Simulation summary

## CdSnGePAs (space group P1), S substituting for As, 1 in 7
DFT (r2SCAN) results
density of states within about 0.4 eV of the Fermi level: 0.124 states/eV per atom

## Hf1 Pt3 Si4 Y2 (space group #115), Au incorporated on the Pt sublattice (Au_Pt) (8-fold site), 1 in 9
TM results
density of states within about 0.4 eV of the Fermi level: 0.342 states/eV per atom

## C1 Ru3 Zr1 (space group #221)
HSE12s results
density of states within about 0.4 eV of the Fermi level: 0.208 states/eV per atom

## Mg1 Rh4 Sr1 (space group #216), Cu incorporated on the Rh sublattice (Cu_Rh), 6.25% Cu
HSE12 results
remark: doubtful: the average over energy may be far from the value at the Fermi level itself, and can even change the other way
density of states within about 0.4 eV of the Fermi level: 0.424 states/eV per atom

## As8 Au3 Ni1 (space group #148), Pd incorporated on the Au sublattice (Pd_Au), 8.33% Pd
BEEF-vdW results
density of states within about 0.4 eV of the Fermi level: 0.410 states/eV per atom

## Al3 Pd1 Sc3 Si2 (space group #157), As incorporated on the Si sublattice (As_Si), 1 in 6
DFT (r2SCAN) results
remark: doubtful: the average over energy may be far from the value at the Fermi level itself, and can even change the other way
density of states within about 0.4 eV of the Fermi level: 0.422 states/eV per atom

## Ga1 Ti2 (space group #139), Si incorporated on the Ga sublattice (Si_Ga), 1 in 9
DFT (r2SCAN) results
density of states within about 0.4 eV of the Fermi level: 0.700 states/eV per atom

## Nb1 Si4 Ti4 V1 (space group #83)
DFT (r2SCAN) results
density of states within about 0.4 eV of the Fermi level: 0.529 states/eV per atom
energy of mixing from Ti2NbSi2 and Ti2VSi2 in the P4/mbm structure: 7.397 meV/atom

## Cu1 In3 La3 Pt2 (space group #157)
HISS results
density of states within about 0.4 eV of the Fermi level: 0.411 states/eV per atom

## B1 Co1 La1 Rh2 (space group #123), neutral antisite Co on the La sublattice (Co_La), 30-atom cell
DFT (r2SCAN) results
density of states within about 0.4 eV of the Fermi level: 0.458 states/eV per atom
spin polarisation near the Fermi level: -58.37 %
net spin moment of the cell: 9.478 μB
largest spin moment on one atom: 2.382 μB

## TiAl2 (space group P63/mmc)
HSEsol results
density of states within about 0.4 eV of the Fermi level: 0.289 states/eV per atom

## Ag1 Cd1 Pd12 Pt2 (space group #139)
r²SCAN-L results
density of states within about 0.4 eV of the Fermi level: 1.401 states/eV per atom

## N3 Sc2 Ti2 (space group #2), P incorporated on the N sublattice (P_N) (next to 3 Sc and 3 Ti), 1 in 15
DFT-PBEsol results
density of states within about 0.4 eV of the Fermi level: 0.411 states/eV per atom

## Ba2PtNi (space group R3m), neutral Ni vacancy, 28-atom cell
r²SCAN+rVV10 results
density of states within about 0.4 eV of the Fermi level: 0.734 states/eV per atom
spin polarisation near the Fermi level: 0.08 %
net spin moment of the cell: 0.831 μB
largest spin moment on one atom: 0.203 μB

## Ga1 In3 La3 (space group #2), neutral Ga vacancy (V_Ga), 28-atom cell
r²SCAN+rVV10 results
density of states within about 0.4 eV of the Fermi level: 0.851 states/eV per atom

## ordered Hf0.375Zr0.625N (space group #2)
vdW-DF2 results
density of states within about 0.4 eV of the Fermi level: 0.320 states/eV per atom

## Rh3Zn2Al (space group Cmmm)
DFT (r2SCAN) results
density of states within about 0.4 eV of the Fermi level: 0.373 states/eV per atom

## Zr5Pb3P (space group P63/mcm)
BEEF-vdW results
density of states within about 0.4 eV of the Fermi level: 0.570 states/eV per atom

## As1 Mg2 Ni3 (space group #166)
DFT (r2SCAN) results
density of states within about 0.4 eV of the Fermi level: 0.474 states/eV per atom

## Hf6 N1 O1 (space group #163), Zr incorporated on the Hf sublattice (Zr_Hf), 8.33% Zr
HISS results
density of states within about 0.4 eV of the Fermi level: 0.344 states/eV per atom

## InTe (space group Fm-3m), Be substituting for In, 1 in 16
DFT-PBEsol results
density of states within about 0.4 eV of the Fermi level: 0.410 states/eV per atom

## WC-type niobium nitride (space group #187), Pt incorporated on the Nb sublattice (Pt_Nb), 1 in 18
hybrid DFT (HSE06) results
density of states within about 0.4 eV of the Fermi level: 0.087 states/eV per atom

## delta′-dititanium nitride, vanadium incorporated on the Ti sublattice, 25% V
v2-sregTM results
density of states within about 0.4 eV of the Fermi level: 0.559 states/eV per atom

## N1 O1 Zr6 (space group #148), neutral N vacancy (V_N), 32-atom cell
BLYP results
density of states within about 0.4 eV of the Fermi level: 0.754 states/eV per atom